formula, space group, functional, result
KNaSe6At2, R3, RS-DDH, calculated electronic band gap 2.07 eV
orthorhombic ZrPd3Au2 intermetallic, Cmmm, DFT-HSE06, calculated electronic band gap 0.00 eV
NaO, P42/mnm, DFT-r2SCAN, photon energy at which the absorption coefficient reaches 10 μm⁻¹ 6.343 eV; reflectance (589 nm) 4.659 %; refractive index at 589 nm 1.550; 589 nm extinction coefficient 0.000; refractive index at 193 nm 2.079; 193 nm extinction coefficient 0.230
monoclinic strontium lanthanum niobium oxide Sr2LaNbO6, C2/m, DFT-PBEsol, polycrystalline transverse sound velocity 2.880 km s⁻¹; Debye temperature derived from elastic moduli 391.3 K